First-principles data

RuPtRh4Co2Al8 (P2/m) | DFT (r2SCAN) | average distance d_avg from Ru to the 8 nearest atoms: 2.556 Å | average distance d_avg from Pt to the 8 nearest atoms: 2.610 Å
Ti6CoRu7Al2 (C2, #5) | DFT (r2SCAN) | average distance d_avg from Ru to the 8 nearest atoms: 2.627 Å | average distance d_avg from Co to the 8 nearest atoms: 2.621 Å